Calculated properties

r2SCAN+rVV10 run on As₄Cs₂WZn₂ (space group P4₂/mcm) finished: formation energy per atom = -0.4 eV/atom
r²SCAN run on Mn₂S₄Sn (space group Cmmm) finished: volume per atom = 20 A^3/atom
r²SCAN run on K₂NaO₆Os (space group Fmm2) finished: ρ_calc = 4.43 g cm⁻³, crystal binding energy relative to isolated atoms = 4.22 eV/atom
r2SCAN+rVV10 run on LaBeCl5 (space group P-1) finished: formation energy per atom = -2.3 eV/atom
r2SCANh run on CoF₄ (space group P2₁/c) finished: formation energy per atom = -1.8 eV/atom
vdW-DF-cx run on CaMg4SnSb2 (space group R-3m) finished: ρ_calc = 3.82 g cm⁻³, signed distance to the hull of all other phases (positive above) = 3 meV/atom
r2SCAN+rVV10 run on BiKNi₂O₄ (space group P4/mmm) finished: ρ_calc = 6.90 g cm⁻³, signed distance to the hull of all other phases (positive above) = 221 meV/atom, crystal binding energy relative to isolated atoms = 4.24 eV/atom, density of states at the Fermi level = 0.47 per eV per atom
r²SCAN run on TaTcTi (space group I4mm) finished: ρ_calc = 11.29 g cm⁻³, signed distance to the hull of all other phases (positive above) = 11 meV/atom, crystal binding energy relative to isolated atoms = 6.72 eV/atom, density of states at the Fermi level = 0.76 per eV per atom
r²SCAN run on HgPdRhSr (space group R3m) finished: theoretical E_gap = 0.0 eV
r2SCAN+U run on F₃NaNi (space group Cmcm) finished: largest atom-resolved magnetic moment = 1.74 Bohr magnetons, spontaneous magnetization = 0.00 T, energy of the lowest non-ferromagnetic order relative to the ferromagnetic state = -8 meV per magnetic atom [experiment: F3NaNi (orthorhombic, Pnma): ordered moment = 2 μB (for Ni, 4.2 K); F3NaNi (phase not stated): saturation moment per atom = 0.0118 μB (in a saturating field, 77 K, weak ferromagnetic moment of canted antiferromagnet)]
an optimally tuned hybrid run on CaN₂Si (space group I4̄2d) finished: theoretical E_gap = 6.0 eV [experiment: CaN2Si (orthorhombic, Pbca): optical gap = 4.16 eV (approximate value, diffuse reflection spectrum)]
r2SCAN+rVV10 run on CoCuH₂O₄ (space group Pmc2₁) (remark: the magnetic order is undecided) finished: net magnetic moment μ = 0.2 μ_B/atom
r²SCAN run on CsNaTe (space group P4/nmm) finished: volume per atom = 41 A^3/atom
r2SCANh run on hexagonal antiperovskite Ba₃NSb finished: formation energy per atom = -1.1 eV/atom
r2SCAN+rVV10 run on Ba₃BiBr₃ (space group Pm3̄m) finished: net magnetic moment μ = 0.0 μ_B/atom
r²SCAN run on Cu₃LiO₃ (space group P4/nmm) finished: formation energy per atom = -1.0 eV/atom